compound  symmetry  system  functional  result
tetragonal Cd₅SeTe₄  #82  -  r2SCAN meta-GGA  me* 0.09 m_0
monoclinic Ge₅SiN₈  #6  uniaxial strain ε = +0.75% along [010]  DFT (PBE)  calculated smallest direct gap 2.246 eV